{"formula": "Na2Sb(AsF6)F6", "sg": "P312", "case": "temperature: 300", "xc": "PET-MAD, anharmonic (SCPH), on a structure that the potential relaxed and DFT didn't", "MLIP-based SCPH anharmonicity σ at room temperature excluding zero-point fluctuations": 0.26}
{"formula": "K3(CO3)F", "sg": "R3m", "xc": "DFT-r2SCAN", "maximum electromechanical coupling coefficient k_t² [%]": 4.4, "highest longitudinal piezoelectric charge constant [pC/N]": 16.3, "e33,max [C/m2]": 0.33, "piezoelectric voltage coefficient g33 along the direction of its maximum [mV m/N]": 211.5, "hydrostatic piezoelectric coefficient dh [pC/N]": 7.6, "maximum shear-mode piezoelectric charge coefficient [pC/N]": 16.9}